CuTe2Cl (P21/c) by r²SCAN+rVV10 -> elastic constant C11 63.0 GPa, elastic constant C12 21.5 GPa, elastic constant C13 12.9 GPa, elastic constant C22 27.0 GPa, elastic constant C23 14.0 GPa, elastic constant C33 30.8 GPa
CaLa₄Mg (P4/mmm) by DFT (r2SCAN) -> elastic constant C11 42.6 GPa, elastic constant C12 4.9 GPa, elastic constant C13 21.3 GPa, elastic constant C33 31.7 GPa, elastic constant C44 25.0 GPa, elastic constant C66 12.8 GPa
potassium manganese chloride (Pnma) by r²SCAN+U -> elastic constant C44 14.2 GPa, elastic constant C55 11.5 GPa, elastic constant C66 19.0 GPa
Pd13Cu2 (P-1) by DFT (r2SCAN) -> elastic constant C11 271 GPa, elastic constant C12 130 GPa, elastic constant C13 143 GPa, elastic constant C22 284 GPa, elastic constant C23 128 GPa, elastic constant C33 272 GPa
YSn (Cmcm) by DFT (r2SCAN) -> elastic constant C44 17.2 GPa, elastic constant C55 77.1 GPa, elastic constant C66 34.4 GPa
HfAu₄ (I4/m) by DFT (r2SCAN) -> elastic constant C11 191 GPa, elastic constant C12 137 GPa, elastic constant C13 155 GPa, elastic constant C33 191 GPa, elastic constant C44 67.0 GPa, elastic constant C66 47.1 GPa
CaScO(BO₃) (Pnma) by DFT (r2SCAN) -> elastic constant C44 36.5 GPa, elastic constant C55 92.8 GPa, elastic constant C66 35.1 GPa
Ti₃MoNi (Cmcm) by DFT (r2SCAN) -> elastic constant C11 247 GPa, elastic constant C12 104 GPa, elastic constant C13 130 GPa, elastic constant C22 257 GPa, elastic constant C23 104 GPa, elastic constant C33 248 GPa
ZnSc₅Se₄ (I4/m) by DFT (r2SCAN) -> elastic constant C16 -17.5 GPa
Y₅AgGa₄ (P4/mmm) by DFT (r2SCAN) -> elastic constant C11 98.2 GPa, elastic constant C12 51.7 GPa, elastic constant C13 58.7 GPa, elastic constant C33 98.7 GPa, elastic constant C44 51.9 GPa, elastic constant C66 49.4 GPa
LaYAu₂Bi₄ (P4mm) by r²SCAN+rVV10 -> elastic constant C11 101 GPa, elastic constant C12 48.0 GPa, elastic constant C13 58.8 GPa, elastic constant C33 88.1 GPa, elastic constant C44 23.7 GPa, elastic constant C66 31.8 GPa
Sc2InSe (R-3m) by DFT (r2SCAN) -> elastic constant C11 121 GPa, elastic constant C12 34.6 GPa, elastic constant C13 61.3 GPa, elastic constant C33 118 GPa, elastic constant C44 57.0 GPa, elastic constant C14 27.4 GPa